Calculated properties

Crystal; Space group; Functional; Calculated smallest valence-to-conduction band gap at the same k-point [eV]
InGa2Te2Se; Cm; HISS+SOC; 1.978